First-principles data

DFT-r2SCAN run on orthorhombic MgPd2Ga intermetallic in Cmcm finished: spectral width of the hyperbolic regime = 0.00 eV, ⟨ε_2^inter⟩ (800–2500 nm) = 15
DFT-r2SCAN run on orthorhombic LaCuAu3 intermetallic in Cmcm finished: spectral width of the hyperbolic regime = 0.00 eV, ⟨ε_2^inter⟩ (800–2500 nm) = 41
DFT-r2SCAN run on tetragonal BaMg2PtGa intermetallic in I4mm finished: spectral width of the hyperbolic regime = 0.00 eV, ⟨ε_2^inter⟩ (800–2500 nm) = 35
DFT-r2SCAN run on tetragonal lanthanum zinc silicide (LaZnSi2) in I4_1/amd finished: spectral width of the hyperbolic regime = 0.00 eV, ⟨ε_2^inter⟩ (800–2500 nm) = 47
DFT-r2SCAN run on tetragonal Rh2AuIn2 intermetallic in P4/mbm finished: spectral width of the hyperbolic regime = 0.00 eV, ⟨ε_2^inter⟩ (800–2500 nm) = 33
DFT-r2SCAN run on hexagonal GdZnGa intermetallic in P6_3/mmc finished: spectral width of the hyperbolic regime = 0.00 eV, ⟨ε_2^inter⟩ (800–2500 nm) = 26
DFT-r2SCAN run on orthorhombic calcium silver silicide (CaAg4Si2) in Cmmm finished: spectral width of the hyperbolic regime = 0.00 eV, ⟨ε_2^inter⟩ (800–2500 nm) = 19
DFT-r2SCAN run on MoNi6Al in P4/mmm finished: spectral width of the hyperbolic regime = 0.00 eV, ⟨ε_2^inter⟩ (800–2500 nm) = 53
DFT-r2SCAN run on tetragonal zirconium nickel arsenide (Zr4Ni3As8) in P-4m2 finished: spectral width of the hyperbolic regime = 0.00 eV, ⟨ε_2^inter⟩ (800–2500 nm) = 44
DFT-r2SCAN run on Y2Ni2Cu in C2/c finished: spectral width of the hyperbolic regime = 0.00 eV, ⟨ε_2^inter⟩ (800–2500 nm) = 41
DFT-r2SCAN run on rhombohedral MgAg6Ga8 intermetallic in R-3 finished: spectral width of the hyperbolic regime = 0.00 eV, ⟨ε_2^inter⟩ (800–2500 nm) = 68
DFT-r2SCAN run on tetragonal strontium iridium zinc germanide (Sr2IrZn3Ge4) in P-4m2 finished: spectral width of the hyperbolic regime = 0.00 eV, ⟨ε_2^inter⟩ (800–2500 nm) = 33
DFT-r2SCAN run on orthorhombic strontium tantalum oxide (SrTaO3) in Pnma finished: spectral width of the hyperbolic regime = 0.00 eV, ⟨ε_2^inter⟩ (800–2500 nm) = 0.21
DFT-r2SCAN run on MgAl2 in I41/amd finished: spectral width of the hyperbolic regime = 0.00 eV, ⟨ε_2^inter⟩ (800–2500 nm) = 62
DFT-r2SCAN run on Ca5Au6Zn in Immm finished: spectral width of the hyperbolic regime = 0.00 eV, ⟨ε_2^inter⟩ (800–2500 nm) = 32
DFT-r2SCAN run on orthorhombic Ru5Pt intermetallic in Amm2 finished: spectral width of the hyperbolic regime = 0.00 eV, ⟨ε_2^inter⟩ (800–2500 nm) = 86
DFT-r2SCAN run on orthorhombic SrCa2Au2 intermetallic in Cmc2_1 finished: spectral width of the hyperbolic regime = 0.00 eV, ⟨ε_2^inter⟩ (800–2500 nm) = 36
DFT-r2SCAN run on tetragonal strontium magnesium copper germanide (Sr2MgCu4Ge3) in P-4m2 finished: spectral width of the hyperbolic regime = 0.00 eV, ⟨ε_2^inter⟩ (800–2500 nm) = 27
r2SCAN+rVV10 run on monoclinic SnBi2 intermetallic in C2/m finished: spectral width of the hyperbolic regime = 0.00 eV, ⟨ε_2^inter⟩ (800–2500 nm) = 63
DFT-r2SCAN run on tetragonal Cr2Mn2Fe2GeSi in P-4m2 finished: spectral width of the hyperbolic regime = 0.00 eV, ⟨ε_2^inter⟩ (800–2500 nm) = 28
DFT-r2SCAN run on Au3Zn5 in C2/m finished: spectral width of the hyperbolic regime = 0.00 eV, ⟨ε_2^inter⟩ (800–2500 nm) = 62
DFT-r2SCAN run on SrLa2Ge6 in P6/mmm finished: spectral width of the hyperbolic regime = 0.00 eV, ⟨ε_2^inter⟩ (800–2500 nm) = 35
DFT-r2SCAN run on tetragonal FeCu4Zn5 intermetallic in P4/mmm finished: spectral width of the hyperbolic regime = 0.00 eV, ⟨ε_2^inter⟩ (800–2500 nm) = 23
DFT-r2SCAN run on Nb4W5 in I4/mmm finished: spectral width of the hyperbolic regime = 0.00 eV, ⟨ε_2^inter⟩ (800–2500 nm) = 40
DFT-r2SCAN run on NiIr2Zn in Cm finished: spectral width of the hyperbolic regime = 0.00 eV, ⟨ε_2^inter⟩ (800–2500 nm) = 65
DFT-r2SCAN run on tetragonal strontium nickel phosphide (SrNi4P3) in P4/mmm finished: spectral width of the hyperbolic regime = 0.00 eV, ⟨ε_2^inter⟩ (800–2500 nm) = 31
DFT-r2SCAN run on tetragonal YZr2Rh intermetallic in P4mm finished: spectral width of the hyperbolic regime = 0.00 eV, ⟨ε_2^inter⟩ (800–2500 nm) = 42
DFT-r2SCAN run on LaCo3Sn2 in P63/mmc finished: spectral width of the hyperbolic regime = 0.00 eV, ⟨ε_2^inter⟩ (800–2500 nm) = 38
DFT-r2SCAN run on tetragonal magnesium rhodium silicide (MgRhSi) in P4/nmm finished: spectral width of the hyperbolic regime = 0.00 eV, ⟨ε_2^inter⟩ (800–2500 nm) = 19
DFT-r2SCAN run on orthorhombic nickel zinc boride (Ni6ZnB3) in Cmc2_1 finished: spectral width of the hyperbolic regime = 0.00 eV, ⟨ε_2^inter⟩ (800–2500 nm) = 44
DFT-r2SCAN run on trigonal Pd2CuZn3 intermetallic in P-3m1 finished: spectral width of the hyperbolic regime = 0.00 eV, ⟨ε_2^inter⟩ (800–2500 nm) = 23
r2SCAN+rVV10 run on rhombohedral BaSrCuGa intermetallic in R3m finished: spectral width of the hyperbolic regime = 0.00 eV, ⟨ε_2^inter⟩ (800–2500 nm) = 35